Simulation summary

| Crystal | Symmetry | System | Functional | Remark | Energy change of the overall reaction per etched atom [eV] |
|---|---|---|---|---|---|
| CaF2(111) facet | - | reaction Ca* + 2 F* + H2(g) → Ca vacancy + CaHF(g) + HF(g) at a top Ca atom (originally bonded to 7 F), A = 1.52 nm² per surface cell | HSE06-D3(BJ)//r2SCAN+rVV10 | r2SCAN+rVV10 missed its lab check on which materials etch | 8.55 |
| β-ZrF4(100) with one added ZrF4 unit | - | reaction Zr* + 4 F* + 2 N2H4(g) → ZrF4(N2H4)2(g) at the added Zr atom (originally bonded to 6 F), 1.54 nm² cell | RPBE//r2SCAN+rVV10 | not checked against measurements | -1.43 |
| bulk crystalline SnO2 | P42/mnm | etch reaction SnO2(s) + 4 Htfac(g) → Sn(tfac)4(g) + 2 H2O(g) (tfac = trifluoroacetylacetonate) | RPBE//r2SCAN+rVV10 | only r2SCAN+rVV10 has a lab check's verdict | 1.38 |
| bulk crystalline InF3 | R-3c | etch reaction InF3(s) + 3 iPrOH(g) → In(OiPr)3(g) + 3 HF(g) | ωB97M-V//r2SCAN+rVV10 | only r2SCAN+rVV10 has a lab check's verdict | 4.31 |
| (100) HfF4 with one additional HfF4 unit | - | reaction Hf* + 4 F* + CO(g) → HfF4(CO)(g) at the added Hf atom (originally bonded to 6 F), A = 1.52 nm² per surface cell | HSE06-D3(BJ)//r2SCAN+rVV10 | not checked against measurements | 1.38 |
| fivefold-coordinated site on GaF3(01-12) | - | reaction Ga* + 3 F* + 3 SiBr4(g) → Ga vacancy + GaBr3(g) + 3 SiFBr3(g) at a top Ga atom (originally bonded to 5 F), A = 2.01 nm² per surface cell | RPBE//r2SCAN+rVV10 | r2SCAN+rVV10 missed its lab check on which materials etch | -0.60 |
| (11-20) facet of α-AlF3 | - | reaction Al* + 3 F* + 3 HI(g) → Al vacancy + AlI3(g) + 3 HF(g) at a top Al atom (originally bonded to 5 F), A = 1.39 nm² per surface cell | RPBE//r2SCAN+rVV10 | r2SCAN+rVV10 missed its lab check on which materials etch | 3.06 |
| bulk crystalline MgF2 | P42/mnm | etch reaction MgF2(s) + 2 CH3SH(g) → Mg(SCH3)2(g) + 2 HF(g) | r2SCAN+rVV10 | - | 5.79 |
| bulk NiO | Fm-3m | etch reaction NiO(s) + 2 HCl(g) + NH3(g) → NiCl2(NH3)(g) + H2O(g) | RPBE//r2SCAN+rVV10 | only r2SCAN+rVV10 has a lab check's verdict | -1.23 |
| bulk crystalline LaCl3 | P63/m | etch reaction LaCl3(s) + 3 HBr(g) → LaBr3(g) + 3 HCl(g) | HSE06-D3(BJ)//r2SCAN+rVV10 | only r2SCAN+rVV10 has a lab check's verdict | 3.43 |
| bulk CuCl2 | C2/m | etch reaction CuCl2(s) + CH3SH(g) → CuCl(SCH3)(g) + HCl(g) | RPBE//r2SCAN+rVV10 | only r2SCAN+rVV10 has a lab check's verdict | 0.30 |
| bulk MnCl2 | R-3m | etch reaction MnCl2(s) + 2 iPrOH(g) → Mn(OiPr)2(g) + 2 HCl(g) | r2SCAN+rVV10 | - | 3.99 |
| fluorinated (-111)-oriented slab of monoclinic ZrO2 with 18.0 × 10¹⁴ fluorine atoms per cm² | - | reaction Zr* + 4 F* + 4 Sn(acac)2(g) → Zr vacancy + Zr(acac)4(g) + 4 SnF(acac)(g) at a top Zr atom (originally bonded to 6 F; already out on the surface, 6.4 Å from its lattice site), reconstructed surface, 1.33 nm² cell | HSE06-D3(BJ)//r2SCAN+rVV10 | r2SCAN+rVV10 missed its lab check on which materials etch; the surface has many rebuilt forms, and lower ones may exist; the surface is metastable, as it has a lower form | 1.72 |
| bulk crystalline NiF2 | P42/mnm | etch reaction NiF2(s) + HNMe2(g) → NiF(NMe2)(g) + HF(g) | HSE06-D3(BJ)//r2SCAN+rVV10 | only r2SCAN+rVV10 has a lab check's verdict | 3.48 |
| bulk crystalline MgCl2 | R-3m | etch reaction MgCl2(s) + 2 Hacnac(g) → Mg(acnac)2(g) + 2 HCl(g) (acnac = 4-iminopent-2-en-2-olate) | rev-vdW-DF2//r2SCAN+rVV10 | only r2SCAN+rVV10 has a lab check's verdict | 1.94 |
| bulk crystalline MgO | Fm-3m | etch reaction MgO(s) + 2 HCl(g) + N2H4(g) → MgCl2(N2H4)(g) + H2O(g) | HSE06-D3(BJ)//r2SCAN+rVV10 | only r2SCAN+rVV10 has a lab check's verdict | 0.29 |
| bulk LiF | Fm-3m | etch reaction LiF(s) + H2O(g) → Li(OH)(g) + HF(g) | RPBE//r2SCAN+rVV10 | only r2SCAN+rVV10 has a lab check's verdict | 3.10 |
| (10-14) CoCl2 with one additional CoCl2 unit | - | reaction Co* + 2 Cl* + CH3CN(g) → CoCl2(CH3CN)(g) at the added Co atom (originally bonded to 4 Cl), A = 1.49 nm² per surface cell | RPBE//r2SCAN+rVV10 | not checked against measurements; its electronic state is in doubt | -0.38 |
| bulk crystalline CuBr | F-43m | etch reaction CuBr(s) + pyridine(g) → CuBr(py)(g) (py = pyridine) | RPBE//r2SCAN+rVV10 | only r2SCAN+rVV10 has a lab check's verdict | -0.36 |
| AgCl(100) facet | - | reaction Ag* + Cl* + CH3OH(g) → Ag vacancy + Ag(OCH3)(g) + HCl(g) at a top Ag atom (originally bonded to 4 Cl), A = 1.81 nm² per surface cell | RPBE//r2SCAN+rVV10 | r2SCAN+rVV10 missed its lab check on which materials etch; the whole slab distorted, so it may not be the real surface | 2.40 |
| HfF4(-111) facet | - | reaction Hf* + 4 F* + 3 Hhfac(g) → Hf vacancy + HfF(hfac)3(g) + 3 HF(g) at a top Hf atom (originally bonded to 6 F), A = 1.78 nm² per surface cell | RPBE//r2SCAN+rVV10 | r2SCAN+rVV10 missed its lab check on which materials etch | 1.98 |
| bulk crystalline Ga2O3 | C2/m | etch reaction 1/2 Ga2O3(s) + 3 HCl(g) + N2H4(g) → GaCl3(N2H4)(g) + 1.5 H2O(g) | HSE06-D3(BJ)//r2SCAN+rVV10 | only r2SCAN+rVV10 has a lab check's verdict | -1.58 |
| bare hexagonal La2O3(0001) | - | reaction La* + 3 HCl(g) + 2 CO(g) → La vacancy holding 3 H + LaCl3(CO)2(g) at a top La atom (originally bonded to 6 O), 1.20 nm² cell | RPBE//r2SCAN+rVV10 | not checked against measurements; the last uptake includes an O atom's return to its site | -2.27 |
| fluorine-passivated α-Al2O3(0001) with 10.2 fluorine atoms per nm² | - | reaction Al* + 3 F* + 2 Hacnac(g) → Al vacancy + AlF(acnac)2(g) + 2 HF(g) (acnac = 4-iminopent-2-en-2-olate) at a top Al atom (originally bonded to 3 F and 3 O), reconstructed surface, 1.37 nm² cell | r2SCAN+rVV10 | this method missed its lab check on which materials etch; the surface has many rebuilt forms, and lower ones may exist | 3.90 |
| crystalline W | Im-3m | etch reaction W(s) + CO(g) → W(CO)(g) | rev-vdW-DF2//r2SCAN+rVV10 | not checked against measurements | 7.10 |
| fluorine-terminated bixbyite-type Y2O3(111) with a F surface density of 3.1 nm⁻² | - | reaction Y* + 3 F* + CO(g) → Y vacancy + YF3(CO)(g) at a top Y atom (originally bonded to 3 O and 3 F), A = 1.94 nm² per surface cell | rev-vdW-DF2//r2SCAN+rVV10 | not checked against measurements | 7.34 |
| bulk crystalline FeCl2 | C2/m | etch reaction FeCl2(s) + Hhfac(g) → FeCl(hfac)(g) + HCl(g) | r2SCAN+rVV10 | - | 1.71 |
| SnF4(001) | - | reaction Sn* + 4 F* + 2 NH3(g) → Sn vacancy + SnF4(NH3)2(g) at a top Sn atom (originally bonded to 6 F), 1.65 nm² cell | ωB97M-V//r2SCAN+rVV10 | not checked against measurements | 1.89 |
| fivefold-coordinated site on ScF3(100) | - | reaction Sc* + 3 F* + CF3COOH(g) → Sc vacancy + ScF2(CF3COO)(g) + HF(g) at a top Sc atom (originally bonded to 5 F), A = 1.62 nm² per surface cell | RPBE//r2SCAN+rVV10 | r2SCAN+rVV10 missed its lab check on which materials etch; includes a rearrangement of the surface; the vacancy's form may be peculiar to r2SCAN+rVV10 | 4.45 |
| fluorinated wurtzite ZnO(10-10), with 11.9 F per nm² | - | reaction Zn* + 2 F* + 2 Hacnac(g) → Zn vacancy + Zn(acnac)2(g) + 2 HF(g) (acnac = 4-iminopent-2-en-2-olate) at a top Zn atom (originally bonded to 4 F and 1 O), 1.34 nm² cell | HSE06-D3(BJ)//r2SCAN+rVV10 | r2SCAN+rVV10 missed its lab check on which materials etch; the surface is metastable, as it has a lower form | 1.63 |
| Cl-terminated (-111) surface of monoclinic HfO2 with 9.2 Cl atoms per nm² | - | reaction Hf* + 4 Cl* + 2 CH3COOH(g) → Hf vacancy + HfCl2(CH3COO)2(g) + 2 HCl(g) at a top Hf atom (originally bonded to 4 O and 3 Cl), A = 1.31 nm² per surface cell | r2SCAN+rVV10 | this method missed its lab check on which materials etch; includes the strain of a crowded layer; may include a rearrangement of the surface | 1.25 |